Crystal, Space group, Case, Method, Remark, Result
monoclinic calcium magnesium metasilicate (CaMgSi2O6), C2/c, Si-on-Mg antisite defect, r2SCAN with HSE06 band edges, further charges may be stable, photoluminescence linewidth at room temperature for recombination of a valence-band hole with the defect in charge state +1 1.04 eV
orthorhombic yttrium cobaltite, -, "Cl substituting for O, 8d site (0.2, 0.55, 0.69)", r2SCAN with HSE06 band edges, -, photoluminescence linewidth at room temperature for recombination of a valence-band hole with the defect in charge state 0 0.32 eV
wurtz-kesterite Li2ZnSnSe4, -, "N substituting for Se, 2a (0.12, 0.18, 0.5)", r2SCAN with HSE06 band edges, further charges may be stable, "spectral width of the emission at room temperature (e⁻ capture, initial q = 0) 0.39 eV"
monoclinic K2ThSeS2, C2/m, Nb substituting for Th, r2SCAN+rVV10 with HSE06 band edges, -, photoluminescence linewidth at room temperature for recombination of a valence-band hole with the defect in charge state 0 0.37 eV
KScO2, R-3m, interstitial K, r2SCAN with HSE06 band edges, further charges may be stable, photoluminescence linewidth at room temperature for recombination of a valence-band hole with the defect in charge state 0 0.62 eV
orthorhombic PtP2O6, Pmna, "C substituting for O, on the 4g position, fractional coordinates 0.25, 0.35, 0.25", r2SCAN with HSE06 band edges, further charges may be stable, "spectral width of the emission at room temperature (e⁻ capture, initial q = 0) 0.59 eV"
tetragonal Na2HgO2, I4/mmm, O-site vacancy, r2SCAN with HSE06 band edges, further charges may be stable, "spectral width of the emission at room temperature (e⁻ capture, initial q = +1) 0.42 eV"
triclinic GaSe2, P1, "Sb substituting for Se, 1a (0.4, 0.49, 0.43)", r2SCAN+rVV10 with HSE06 band edges, -, photoluminescence linewidth at room temperature for recombination of a valence-band hole with the defect in charge state -1 0.33 eV